First-principles data

Calculations on PdNi2AgSn2 (Cmmm, #65) with r2SCAN meta-GGA yield a lowest zone-center optical phonon frequency (negative if imaginary) of 34.01 cm⁻¹. With DFT (PBEsol), we obtain for Au2Ag3In (P-6m2) a lowest zone-center optical phonon frequency (negative if imaginary) of 29.41 cm⁻¹, an ab-plane electron-phonon resistivity at 300 K of 5.631 μΩ cm, a phonon-limited electrical resistivity ρc at 300 K of 5.312 μΩ cm, a λe-ph of 0.253 and an electronic mean free path ℓ at 300 K of 21.55 nm. Calculations on calcium orthostannate (Imma, #74) with r2SCAN meta-GGA yield a lowest zone-center optical phonon frequency (negative if imaginary) of 114.8 cm⁻¹, a directionally averaged lattice thermal conductivity κL at 300 K of 12.69 W/(m K) and an average κL at 300 K (isotopically pure) of 12.87 W/(m K). With DFT (PBEsol), we obtain for InGaP2 (R3m, #160) a lowest zone-center optical phonon frequency (negative if imaginary) of 45.68 cm⁻¹. Calculations on Cs3SO4Cl (P-43m) with SevenNet-0 (machine-learned potential) yield a lowest zone-center optical phonon frequency (negative if imaginary) of 14.58 cm⁻¹. With DFT (PBEsol), we obtain for Cd4S3Se (Pmm2, #25) a lowest zone-center optical phonon frequency (negative if imaginary) of 40.66 cm⁻¹, a directionally averaged lattice thermal conductivity κL at 300 K of 8.874 W/(m K) and an average κL at 300 K (isotopically pure) of 9.126 W/(m K). Calculations on Sr2CuAg (P4/mmm, #123) with HSE06 hybrid DFT yield a lowest zone-center optical phonon frequency (negative if imaginary) of 59.73 cm⁻¹. With SevenNet-0 (machine-learned potential), we obtain for Ba2N2H (C2/c, #15) a lowest zone-center optical phonon frequency (negative if imaginary) of 62.93 cm⁻¹. Calculations on Cd5SSeTe3 (R3m, #160) (+1.6% uniaxial strain along [0001], other dimensions held) with PET-OMAD-S (machine-learned potential) yield a lowest zone-center optical phonon frequency (negative if imaginary) of 20.82 cm⁻¹. With DFT-LDA, we obtain for Sn2S2SeTe (P3m1, #156) (on the lattice of Ti2S2SeTe) a lowest zone-center optical phonon frequency (negative if imaginary) of 45.68 cm⁻¹. Calculations on L12 TiPd3 (+3% uniaxial strain along [111], other dimensions held) with CHGNet 0.3.0 (machine-learned potential) yield a lowest zone-center optical phonon frequency (negative if imaginary) of 42.79 cm⁻¹. With DFT (PBEsol), we obtain for W4MoAl (P4/mmm) a lowest zone-center optical phonon frequency (negative if imaginary) of 68.32 cm⁻¹, an ab-plane electron-phonon resistivity at 300 K of 65.72 μΩ cm, a phonon-limited electrical resistivity ρc at 300 K of 148.1 μΩ cm, a λe-ph of 1.063 and an electronic mean free path ℓ at 300 K of 1.693 nm. Calculations on Ca2In3GaTe8 (Pm, #6) (+2.4% biaxial strain in the (010) plane) with r2SCAN meta-GGA yield a lowest zone-center optical phonon frequency (negative if imaginary) of 18.50 cm⁻¹. Calculations on alpha-Ti (P63/mmc) (-2.4% biaxial strain in the (10-10) plane) with r2SCAN meta-GGA yield a lowest zone-center optical phonon frequency (negative if imaginary) of 146.9 cm⁻¹. Calculations on Ti10CdIn (C2/m, #12) (-3% uniaxial strain along [100], other dimensions held) with PET-OMAD-S (machine-learned potential) (remark: doubtful: it relaxed to a cell whose proportions differ from the given one's by over 8%) yield a lowest zone-center optical phonon frequency (negative if imaginary) of 78.93 cm⁻¹. With r2SCAN+D3(BJ), we obtain for LaBrI2 (P21/m, #11) a lowest zone-center optical phonon frequency (negative if imaginary) of 59.51 cm⁻¹, an average electronic part of the relative permittivity of 4.906 and a long-wavelength refractive index n∞ averaged over polarisation directions of 2.215.